DFT results

Li₂TaNbO₆ in Amm2; PET-OMat-S (machine-learned potential); frequency of the lowest Γ-point optical mode (negative values denote imaginary frequencies): 102.2 cm-1; lattice thermal conductivity (κ_xx + κ_yy + κ_zz)/3 at 300 K: 4.104 W/m·K; isotropic average of the lattice thermal conductivity tensor at 300 K in the absence of isotopic disorder: 4.134 W/m·K
ScInAl₂N₄ in C2/m, -1% (001) biaxial strain; PBEsol; mean atomic volume: 9.9 Å³ per atom